Calculated properties

Formula, Space group, Case, Functional, Volume [Å³ per atom]
MoAg, Pm-3m, -, mBEEF, 16.1
Ca5Ga4Pb, P4/mmm, -, LDA, 23.4
GaIn₅P₄Sb₂, #25, -1.6% biaxial strain in the (010) plane, BEEF-vdW, 28.3
Zn₂NiIr₂Ti₃Si, #38, -, PBEsol, 14.0